Computed values

When substitutional hafnium on the aluminum site adjacent to substitutional zirconium on the aluminum site in w-AlN (charge -1, spin 1/2, about Cs symmetry, nucleus: Al with 4 N at 1.85 to 1.90 Å, 4.12 Å from the atom with the most spin, mean of 2 alike) is calculated with r2SCAN on HSE06 geometries, the quadrupole coupling eQVzz/h of ²⁷Al is -1.88 MHz and the net spin on the atom (in its Voronoi cell) is 0.031 electrons.
When an iridium interstitial defect in α-Al₂O₃ (charge +2, spin 1/2, about Ci symmetry, nucleus: Al with 6 O at 1.78 to 2.15 Å, 2.29 Å from the atom with the most spin, mean of 2 alike) is calculated with DD-PBE0 on HSE06 geometries, the quadrupole coupling eQVzz/h of ²⁷Al is -4.20 MHz and the net spin on the atom (in its Voronoi cell) is -0.004 electrons.